Simulation summary

When Cu4SnGeTe6 (space group Cm) (+0.5% uniaxial strain along [010]) is calculated with DFT-LDA, the calculated band gap is 0.0 eV.
We ran HSE06 hybrid DFT on La2AsSb (space group Imma) (remark: doubtful: it includes the strain energy of another functional's geometry) and found that its formation energy is -1.6 eV/atom.
When In2ZnNb3 (space group P4/mmm) (fixed Zr3ZnIn2 cell) is calculated with DFT (PBEsol), the mean distance to the nearest neighbour is 2.967 Å and the mean distance from the Nb site to its 12 nearest neighbours is 3.054 Å.
We ran HSE06 hybrid DFT on HfZr2CoNi2Al3 (space group Amm2) (+2% biaxial strain in the (001) plane) and found that its calculated band gap is 0.0 eV.